## amorphous InGaZnO4 (a-InGaZnO4), Ga atom (neighbours O at 1.83, 1.83, 1.97 and 2.23 Å; H at 1.70 Å; nearest metal In at 2.94 Å; 1.7 Å from the defect) at an O vacancy holding one H (charge +1; as H on metal; the missing O was bonded to 2 In and 1 Ga; nearest metals Ga at 1.9 Å, In at 2.1 Å, In at 2.7 Å, In at 3.5 Å and In at 3.6 Å)
r2SCAN ΔSCF results
remark: not checked against measurements; a learned potential made the glass; without the cell's charged background, about 0.2 eV higher per unit of positive charge
E_B(Ga 2p) − ⟨E_B(Ga 2p, defect-free film)⟩: 0.18 eV